Simulation summary

DFT-HSE06 run on Ti2RuNiGe2 (space group Pmn21), (100) surface, 11.4 Å film finished: theoretical band gap = 0.00 eV
HSE12 run on K2Po(1 1 1) slab (space group Fm-3m, cubic), 19.1 Å thick film finished: theoretical band gap = 2.51 eV